Computed values

Formula  Space group  Theory  Remark  Result
Pt-Ni compound Pt$_{2}$Ni$_{3}$  I4/mmm, No. 139  EAM (force field)  -  elastic stiffness c44 90.97 GPa; ν$_{H}$ 0.369; longitudinal acoustic velocity (polycrystalline average) 4.197 km/s; S-wave velocity of the polycrystalline material 1.914 km/s; Debye temperature (elastic) 279.4 K
V-Mo compound V$_{4}$Mo  R-3m, No. 166  PET-OMat-S (machine-learned potential)  -  elastic stiffness c44 45.09 GPa; ν$_{H}$ 0.432; longitudinal acoustic velocity (polycrystalline average) 5.517 km/s; S-wave velocity of the polycrystalline material 1.909 km/s; Debye temperature (elastic) 268.8 K
Ca-Sn compound CaSn$_{2}$  R-3m, No. 166  PET-MAD-S 1.6 (machine-learned potential)  -  elastic stiffness c44 32.01 GPa; ν$_{H}$ 0.203; longitudinal acoustic velocity (polycrystalline average) 3.982 km/s; S-wave velocity of the polycrystalline material 2.432 km/s; Debye temperature (elastic) 252.6 K
Nb3Co8Zn  P3m1  PET-OMat-S (machine-learned potential)  -  elastic stiffness c44 60.95 GPa; ν$_{H}$ 0.314; longitudinal acoustic velocity (polycrystalline average) 5.799 km/s; S-wave velocity of the polycrystalline material 3.019 km/s; Debye temperature (elastic) 433.6 K
Ti-Pt-Al compound Ti$_{2}$PtAl$_{3}$  P6$_{3}$/mmc, No. 194  EAM (force field)  doubtful: it relaxed to a cell whose proportions differ from the given one's by over 8%  elastic stiffness c44 17.46 GPa; ν$_{H}$ 0.400; longitudinal acoustic velocity (polycrystalline average) 4.532 km/s; S-wave velocity of the polycrystalline material 1.853 km/s; Debye temperature (elastic) 244.9 K
InGa$_{4}$PAs$_{4}$  R3m, No. 160  PET-OMAD-S (machine-learned potential)  -  elastic stiffness c44 28.80 GPa; ν$_{H}$ 0.275; empirically estimated Vickers hardness 5.039 GPa; longitudinal acoustic velocity (polycrystalline average) 4.556 km/s; S-wave velocity of the polycrystalline material 2.540 km/s; Debye temperature (elastic) 295.0 K
Sc-Co-Ag compound Sc$_{3}$CoAg$_{2}$  P4/mmm, No. 123  MACE-MPA-0 (machine-learned potential)  -  elastic stiffness c44 42.24 GPa; ν$_{H}$ 0.314; longitudinal acoustic velocity (polycrystalline average) 4.558 km/s; S-wave velocity of the polycrystalline material 2.375 km/s; Debye temperature (elastic) 299.0 K
Bi$_{2}$CuAgO$_{4}$ (bismuth copper silver oxide)  P-6m2, No. 187  MACE-MPA-0 (machine-learned potential)  -  elastic stiffness c44 9.34 GPa; ν$_{H}$ 0.393